Task: estimate the r2SCAN result for ScZr9Al2 intermetallic (space group P4/mmm).
Answer: ρ 5.83 g/cc, E_hull (compound itself excluded from the hull) 39 meV/atom, cohesion energy 5.37 eV per atom and density of states at the Fermi energy 1.04 per eV per atom

Q: What does r2SCAN give for YB5O9 (yttrium pentaborate) (space group P21/c)?
A: The ρ is 3.44 g/cc, the E_hull (compound itself excluded from the hull) is -4 meV/atom and the cohesion energy is 6.87 eV per atom.